LiTlCd2Te4 (Pmn21), interstitial Ag by r2SCAN+rVV10 -> change in total magnetization of the cell upon insertion of one Ag atom 0.00 μB